DFT results

CuBeGaSe3 in C2221, temperature: 600, bands: hse06, carriers: electrons, doping: 19 by AMSET without the carriers' screening of phonons (r²SCAN's bands fitted to HSE06's, with spin-orbit coupling) => Seebeck coefficient with 10¹⁹ electrons per cm³ at 600 K by AMSET -181 μV/K, peak power factor with electrons at 600 K by AMSET 5.5 μW/(cm K²), peak power factor with electrons at 600 K by AMSET along the best axis 6.7 μW/(cm K²), ratio of the best axis's peak power factor with electrons at 600 K by AMSET to the worst axis's at that doping 1.7, peak figure of merit with electrons at 600 K for an assumed lattice 0.28
YCuTe2 in P3m1, #156, temperature: 600, bands: hse06, carriers: electrons, doping: 19 by AMSET without the carriers' screening of phonons (r²SCAN's bands fitted to HSE06's, with spin-orbit coupling) => Seebeck coefficient with 10¹⁹ electrons per cm³ at 600 K by AMSET -479 μV/K, peak power factor with electrons at 600 K by AMSET 45.0 μW/(cm K²), peak power factor with electrons at 600 K by AMSET along the best axis 66.9 μW/(cm K²), ratio of the best axis's peak power factor with electrons at 600 K by AMSET to the worst axis's at that doping 30.2, peak figure of merit with electrons at 600 K for an assumed lattice 1.19
ordered Hg0.25Zn0.75Te in I-42m, #121, temperature: 600, bands: hse06, carriers: electrons, doping: 19 by AMSET without the carriers' screening of phonons (r²SCAN's bands fitted to HSE06's, with spin-orbit coupling) => Seebeck coefficient with 10¹⁹ electrons per cm³ at 600 K by AMSET -129 μV/K
Ag2MgSiSe4 in I-4, temperature: 600, bands: hse06, carriers: electrons, doping: 19 by AMSET without the carriers' screening of phonons (r²SCAN's bands fitted to HSE06's, with spin-orbit coupling) => Seebeck coefficient with 10¹⁹ electrons per cm³ at 600 K by AMSET -184 μV/K, peak power factor with electrons at 600 K by AMSET 4.1 μW/(cm K²), peak power factor with electrons at 600 K by AMSET along the best axis 4.2 μW/(cm K²), ratio of the best axis's peak power factor with electrons at 600 K by AMSET to the worst axis's at that doping 1.0, peak figure of merit with electrons at 600 K for an assumed lattice 0.21
α-BIBO by AMSET without the carriers' screening of phonons (r²SCAN's bands fitted to HSE06's, with spin-orbit coupling) => Seebeck coefficient with 10¹⁹ electrons per cm³ at 600 K by AMSET -424 μV/K, rate at which polar phonons scatter electrons in the pure crystal at 600 K 646.3 per ps, share of polar phonons in the pure crystal's scattering of electrons at 600 K 70 %
chalcopyrite CdGeP2 in I-42d by AMSET without the carriers' screening of phonons (r²SCAN's bands fitted to HSE06's, with spin-orbit coupling) => Seebeck coefficient with 10¹⁹ electrons per cm³ at 600 K by AMSET -394 μV/K, rate at which polar phonons scatter electrons in the pure crystal at 600 K 29.0 per ps, share of polar phonons in the pure crystal's scattering of electrons at 600 K 84 %, conductivity with 10¹⁹ electrons per cm³ at 600 K by AMSET 168 S/cm